{"compound": "solid Zr(C14H20NSi2)(NMe2) (C14H20NSi2 has SMILES C[Si](C)([N-][Si](C)(C)[c-]1cccc1)[c-]1cccc1)", "system": "molecular crystal, space group P21/c, Z = 4 in the primitive cell", "method": "r2SCAN+rVV10//rev-vdW-DF2", "remark": "the same calculation in rev-vdW-DF2 missed its lab check on differences between like compounds", "electronic sublimation energy (no vibrational corrections) [kJ/mol]": 123.1, "approximate solid-to-gas enthalpy change at 298 K (static energy change − 2RT) [kJ/mol]": 118.1}
{"compound": "solid lead 2,4-pentanedionate (Pb(C5H7O2)2)", "system": "molecular crystal, space group P21/c, Z = 4 in the primitive cell", "method": "r2SCAN+rVV10//rev-vdW-DF2", "remark": "the same calculation in rev-vdW-DF2 missed its lab check on differences between like compounds", "electronic sublimation energy (no vibrational corrections) [kJ/mol]": 135.8, "solid-to-gas enthalpy change at 298 K [kJ/mol]": 131.4}
{"compound": "sublimation of crystalline InBr3 as intact molecules", "system": "layered C2/m structure, 2 f.u. per primitive cell", "method": "r2SCAN-D4//rev-vdW-DF2", "remark": "the same calculation in rev-vdW-DF2 missed its lab check on differences between like compounds; the volume may be wrong, to judge by measurements", "electronic sublimation energy (no vibrational corrections) [kJ/mol]": 141.2, "solid-to-gas enthalpy change at 298 K [kJ/mol]": 136.4, "DFT-D4 dispersion term in the electronic sublimation energy [kJ/mol]": 33.2}
{"compound": "solid Zr(C5Me5)(iPr-famd)Cl2", "system": "molecular crystal, space group P212121, 4 formula units per primitive cell, an ordered model of a disordered crystal", "method": "PBE0-D4//rev-vdW-DF2", "remark": "the same calculation in rev-vdW-DF2 missed its lab check on differences between like compounds", "electronic sublimation energy (no vibrational corrections) [kJ/mol]": 113.9, "approximate solid-to-gas enthalpy change at 298 K (static energy change − 2RT) [kJ/mol]": 108.9, "DFT-D4 dispersion term in the electronic sublimation energy [kJ/mol]": 112.7}
{"compound": "solid Ti(C13H21)Cl3 (C13H21 has SMILES CCCC[c-]1c(C)c(C)c(C)c1C)", "system": "orthorhombic molecular crystal in Pbca with 8 formula units in the unit cell", "method": "rev-vdW-DF2", "remark": "this method missed its lab check on differences between like compounds; this functional's sublimation energies depend on the pseudopotentials", "electronic sublimation energy (no vibrational corrections) [kJ/mol]": 130.2, "approximate solid-to-gas enthalpy change at 298 K (static energy change − 2RT) [kJ/mol]": 125.3, "static sublimation energy without molecular relaxation [kJ/mol]": 133.6, "molecular relaxation energy (gas-phase minimum minus isolated molecule at its crystal geometry) [kJ/mol]": -3.4}
{"compound": "solid Cu(C13H25N2)(C8H18Si2) (C13H25N2 has SMILES CC(=CC(C)=NCC(C)C)[N-]CC(C)C, C8H18Si2 has SMILES C[Si](C)(C)C#C[Si](C)(C)C)", "system": "molecular crystal, space group P-1, Z = 2 in the primitive cell", "method": "r2SCAN-D4//rev-vdW-DF2", "remark": "the same calculation in rev-vdW-DF2 missed its lab check on differences between like compounds", "electronic sublimation energy (no vibrational corrections) [kJ/mol]": 128.5, "solid-to-gas enthalpy change at 298 K [kJ/mol]": 124.8, "DFT-D4 dispersion term in the electronic sublimation energy [kJ/mol]": 92.5}
{"compound": "solid Sn(C10H18P2) (C10H18P2 has SMILES CC(C)(C)C1=PC(C(C)(C)C)=P1)", "system": "molecular crystal, space group C2/c, 2 formula units per primitive cell", "method": "PBE0-D4//rev-vdW-DF2", "remark": "the same calculation in rev-vdW-DF2 missed its lab check on differences between like compounds", "electronic sublimation energy (no vibrational corrections) [kJ/mol]": 100.6, "solid-to-gas enthalpy change at 298 K [kJ/mol]": 97.5, "DFT-D4 dispersion term in the electronic sublimation energy [kJ/mol]": 112.4}
{"compound": "solid C14H42Si7 (SMILES C[Si](C)(C)[Si]1([Si](C)(C)C)[Si](C)(C)[Si](C)(C)[Si](C)(C)[Si]1(C)C)", "system": "molecular crystal, space group C2, 2 formula units per primitive cell", "method": "rev-vdW-DF2", "remark": "this method missed its lab check on differences between like compounds; this functional's sublimation energies depend on the pseudopotentials", "electronic sublimation energy (no vibrational corrections) [kJ/mol]": 121.4, "approximate solid-to-gas enthalpy change at 298 K (static energy change − 2RT) [kJ/mol]": 116.4, "static sublimation energy without molecular relaxation [kJ/mol]": 126.9, "molecular relaxation energy (gas-phase minimum minus isolated molecule at its crystal geometry) [kJ/mol]": -5.5}
{"compound": "solid Ga(C8H20N3)Cl2 (C8H20N3 has SMILES CN(C)CC[N-]CCN(C)C)", "system": "molecular solid with P21/c symmetry, 4-formula-unit primitive cell, idealized ordered version of a disordered crystal", "method": "PBE0-D4//rev-vdW-DF2", "remark": "the same calculation in rev-vdW-DF2 missed its lab check on differences between like compounds", "electronic sublimation energy (no vibrational corrections) [kJ/mol]": 93.5, "approximate solid-to-gas enthalpy change at 298 K (static energy change − 2RT) [kJ/mol]": 88.6, "DFT-D4 dispersion term in the electronic sublimation energy [kJ/mol]": 93.1}
{"compound": "solid Zr(C14H25N2)2(NMe2)2 (C14H25N2 has SMILES CC(=NC1CCCCC1)[N-]C1CCCCC1)", "system": "molecular crystal, space group P21/c, Z = 4 in the primitive cell", "method": "rev-vdW-DF2", "remark": "this method missed its lab check on differences between like compounds; this functional's sublimation energies depend on the pseudopotentials", "electronic sublimation energy (no vibrational corrections) [kJ/mol]": 182.8, "approximate solid-to-gas enthalpy change at 298 K (static energy change − 2RT) [kJ/mol]": 177.8, "static sublimation energy without molecular relaxation [kJ/mol]": 191.9, "molecular relaxation energy (gas-phase minimum minus isolated molecule at its crystal geometry) [kJ/mol]": -9.2}
{"compound": "the sublimation Zn2(C9H18NO)2(Et)2(s) → Zn2(C9H18NO)2(Et)2(g) (C9H18NO has SMILES CC1(C)CCCC(C)(C)N1[O-])", "system": "molecular crystal, space group C2/c, 2 formula units per primitive cell", "method": "PBE0-D4//rev-vdW-DF2", "remark": "the same calculation in rev-vdW-DF2 missed its lab check on differences between like compounds", "electronic sublimation energy (no vibrational corrections) [kJ/mol]": 122.7, "approximate solid-to-gas enthalpy change at 298 K (static energy change − 2RT) [kJ/mol]": 117.7, "DFT-D4 dispersion term in the electronic sublimation energy [kJ/mol]": 144.7}
{"compound": "solid Mo(C8H11N)(CO)3 (C8H11N has SMILES CN(C)c1ccccc1)", "system": "molecular crystal, sp. gr. P-1, Z(primitive) = 4, assumed isotypic with the Cr analogue", "method": "r2SCAN-D4//rev-vdW-DF2", "remark": "the same calculation in rev-vdW-DF2 missed its lab check on differences between like compounds", "electronic sublimation energy (no vibrational corrections) [kJ/mol]": 122.4, "approximate solid-to-gas enthalpy change at 298 K (static energy change − 2RT) [kJ/mol]": 117.5, "DFT-D4 dispersion term in the electronic sublimation energy [kJ/mol]": 56.2}